formula	symmetry	method	result
C15H10ClNO	P-1	r2SCAN+rVV10	effective mass mn* for electrons 16° away from [11−1] 3.3 m0; effective mass mn* for electrons 26° away from [101] 6.9 m0; electron effective mass at 22° from the b axis 14 m0
Cu₃AlTe₄	P-43m, no. 215	r2SCAN	electric field gradient Vzz at Cu 0.26 ×10²¹ V/m²; ηQ(Cu) 0.00; magnitude of the Cu quadrupole coupling constant 1.36 MHz; maximum copper nuclear quadrupole resonance (NQR) frequency 0.681 MHz; electric field gradient Vzz at Al 0.00 ×10²¹ V/m²; electric field gradient Vzz at Te 10.3 ×10²¹ V/m²